formula  system  theory  remark  ¹⁷O C_Q [MHz]
amorphous InGaZnO4  O atom (bonded to 1 In, 1 Ga and 2 Zn; 3.32 Å from the defect) at an O vacancy holding one H (charge +1; as H on metal; the missing O was bonded to 1 In and 3 Zn; nearest metals Zn at 1.9 Å, Zn at 2.0 Å, In at 2.0 Å, Zn at 2.8 Å and Zn at 3.3 Å)  LAK on r2SCAN geometries  such values missed their lab check; a learned potential made the glass; includes a lasting rearrangement of the glass  -2.28